Simulation summary

| Compound | System | Theory | Remark | Contact hyperfine coupling to the Zn-67 nucleus [MHz] | Smallest-magnitude ⁶⁷Zn A-tensor principal component [MHz] | ⁶⁷Zn hyperfine coupling A_yy (intermediate-magnitude principal value) [MHz] | Principal ⁶⁷Zn HFCC (largest in magnitude) [MHz] |
|---|---|---|---|---|---|---|---|
| amorphous GaZnO_x (Ga/Zn = 1/2) | Zn atom (neighbours O at 1.87 and 1.88 Å; nearest metal Zn at 2.59 Å; 2.51 Å from the defect) at an O vacancy holding one H (charge 0; as H on metal; the missing O was bonded to 1 Ga and 3 Zn; nearest metals Ga at 2.0 Å, Zn at 2.0 Å, Zn at 2.5 Å, Zn at 2.5 Å and Zn at 2.8 Å) | LAK on r2SCAN geometries | not checked against measurements; a learned potential made the glass; the isotropic part lacks core polarization; this form is never the stable one in HSE06 | 307 | 294 | 300 | 327 |
| amorphous GaZnO_x (Ga/Zn = 1/5) | Zn atom (neighbours O at 1.93, 1.93 and 2.00 Å; nearest metal Ga at 2.83 Å; 2.03 Å from the defect) at an O vacancy (charge +1; the missing O was bonded to 1 Ga and 3 Zn; nearest metals Ga at 1.7 Å, Zn at 2.0 Å, Zn at 2.6 Å, Zn at 2.8 Å and Ga at 3.2 Å) | LAK on r2SCAN geometries | not checked against measurements; a learned potential made the glass; the isotropic part lacks core polarization; this form is never the stable one in HSE06 | 93.0 | 83.0 | 87.0 | 111 |